First-principles data

Within r2SCAN meta-GGA, AlNi6Sb (P4/mmm) is found to have a 3d-projected electron count per Ni site in the occupied bands of 8.9, a band center ε_3d − EF of occupied Ni states of -1.98 eV, a 3p-projected electron count per Al site in the occupied bands of 2.4, a band center ε_3p − EF of occupied Al states of -4.29 eV, a 5s-projected electron count per Sb site in the occupied bands of 1.6 and a band center ε_5s − EF of occupied Sb states of -10.91 eV.
Within r2SCAN meta-GGA, RhNiGe2 (Pmc21) is found to have a 4p-projected electron count per Ge site in the occupied bands of 2.7 and a band center ε_4p − EF of occupied Ge states of -3.89 eV.
Within r2SCAN meta-GGA, Ga3IrSc3Ge2 (P-62m) is found to have a 3d-projected electron count per Sc site in the occupied bands of 1.9, a band center ε_3d − EF of occupied Sc states of -2.55 eV, a 5d-projected electron count per Ir site in the occupied bands of 8.0, a band center ε_5d − EF of occupied Ir states of -3.42 eV, a 4s-projected electron count per Ga site in the occupied bands of 1.1 and a band center ε_4s − EF of occupied Ga states of -7.67 eV.
Within r2SCAN meta-GGA, AgPd4Ca2Sb3 (P-4m2) is found to have a 4d-projected electron count per Pd site in the occupied bands of 9.4, a band center ε_4d − EF of occupied Pd states of -3.22 eV, a 4d-projected electron count per Ag site in the occupied bands of 9.9, a band center ε_4d − EF of occupied Ag states of -4.71 eV, a 5s-projected electron count per Sb site in the occupied bands of 1.6 and a band center ε_5s − EF of occupied Sb states of -9.90 eV.
Within r²SCAN+rVV10, N3H13S2O8 (C2/c) is found to have a 2p-projected electron count per O site in the occupied bands of 4.9 and an occupied O 2p band center relative to the valence band maximum of -2.46 eV.
Within r2SCAN meta-GGA, RhDy2Si3 (P63/mmc) is found to have a 5d-projected electron count per Dy site in the occupied bands of 2.2, a band center ε_5d − EF of occupied Dy states of -2.76 eV, a 4d-projected electron count per Rh site in the occupied bands of 8.4, a band center ε_4d − EF of occupied Rh states of -2.80 eV, a 3p-projected electron count per Si site in the occupied bands of 2.9 and a band center ε_3p − EF of occupied Si states of -3.53 eV.
Within r2SCAN meta-GGA, PdZr4As (P4/mcc) is found to have a 4p-projected electron count per As site in the occupied bands of 3.6 and a band center ε_4p − EF of occupied As states of -4.21 eV.
Within r2SCAN meta-GGA, Pd4Hf3P3 (Pnma) is found to have a 5d-projected electron count per Hf site in the occupied bands of 3.1, a band center ε_5d − EF of occupied Hf states of -3.43 eV, a 4d-projected electron count per Pd site in the occupied bands of 9.1, a band center ε_4d − EF of occupied Pd states of -4.04 eV, a 3p-projected electron count per P site in the occupied bands of 3.7 and a band center ε_3p − EF of occupied P states of -5.14 eV.
Within r²SCAN+rVV10, C7H7CuNO6 (C2/c) is found to have a 2p-projected electron count per N site in the occupied bands of 3.2, an occupied N 2p band center relative to the valence band maximum of -4.62 eV, a 1s-projected electron count per H site in the occupied bands of 0.5, an occupied H 1s band center relative to the valence band maximum of -7.12 eV, a 3d-projected electron count per Cu site in the occupied bands of 9.2 and an occupied Cu 3d band center relative to the valence band maximum of -1.76 eV.
C15H10N4 (P-1) was studied in r²SCAN+rVV10, where its 2p-projected electron count per C site in the occupied bands equals 2.7, its occupied C 2p band center relative to the valence band maximum equals -5.48 eV, its 1s-projected electron count per H site in the occupied bands equals 0.7, its occupied H 1s band center relative to the valence band maximum equals -5.91 eV, its 2p-projected electron count per N site in the occupied bands equals 3.3 and its occupied N 2p band center relative to the valence band maximum equals -4.25 eV.
Within r2SCAN meta-GGA, Pd5Ba2Ge3 (Ibam) is found to have a 4p-projected electron count per Ge site in the occupied bands of 2.9 and a band center ε_4p − EF of occupied Ge states of -3.08 eV.
ZrAgKTe3 (P21/m) was studied in r²SCAN+rVV10, where its 5s-projected electron count per Te site in the occupied bands equals 1.8, its occupied Te 5s band center relative to the valence band maximum equals -11.12 eV, its 5p-projected electron count per Te site in the occupied bands equals 4.7 and its occupied Te 5p band center relative to the valence band maximum equals -2.56 eV.
Within r²SCAN+rVV10, TlKRb2Br4 (P2/m) is found to have a 6p-projected electron count per Tl site in the occupied bands of 0.8, a 4p-projected electron count per Br site in the occupied bands of 5.7 and an occupied Br 4p band center relative to the valence band maximum of -1.21 eV.
Within r²SCAN+U, BaInNpBr6 (P-31c) is found to have a 5f-projected electron count per Np site in the occupied bands of 4.2, an occupied Np 5f band center relative to the valence band maximum of -0.38 eV, a 4p-projected electron count per Br site in the occupied bands of 5.5 and an occupied Br 4p band center relative to the valence band maximum of -2.39 eV.
Within r²SCAN+U, MnGa2F6 (C2/c) is found to have a 2p-projected electron count per F site in the occupied bands of 5.6 and an occupied F 2p band center relative to the valence band maximum of -4.14 eV.
Within r²SCAN+rVV10, NpLaSr2P4 (P2/m) is found to have a 3p-projected electron count per P site in the occupied bands of 4.1 and a band center ε_3p − EF of occupied P states of -1.61 eV.